compound, symmetry, system, method, result
rhombohedral ZnHg2BeTe4, R3m, -, r²SCAN, lowest optical-branch frequency at the BZ center (negative for an imaginary mode) 16.67 cm-1
Ag2BiAsO6, C2, +2.4% uniaxial strain along [100], r²SCAN, mean atomic volume 13.8 Å^3/atom
orthorhombic Hf8TeSeS2, Imm2, -, GGA-PBEsol, mean atomic volume 20.2 Å^3/atom
AgGa3As2S2, P-4m2, on the lattice of AgGa3As2Se2, PET-MAD-S 1.6 (machine-learned potential), lowest optical-branch frequency at the BZ center (negative for an imaginary mode) 42.42 cm-1